Computed values

formula; symmetry; method; wavelength at the reflectance minimum [nm]; dip reflectance [%]
URh3B; Pm-3m; r2SCAN meta-GGA; 530; 47
LaIrPtP2; P4/nmm, tetragonal; r2SCAN meta-GGA; 460; 36
Ca2Au4Ga3Al; P-4m2; r2SCAN meta-GGA; 630; 62
Sc5MgRu4; P4/mmm, tetragonal; r2SCAN meta-GGA; 420; 42